DFT results

Q: What does DFT-PBE give for Zr2Nb6C3N5 (P3m1) (+3% biaxial strain in the (0001) plane, other dimensions held)?
A: The average nearest-neighbor distance is 2.306 Å, the shortest center-to-vertex distance in the Nb coordination polyhedron is 2.278 Å and the longest Nb–X distance (X = first-shell neighbor) is 2.341 Å.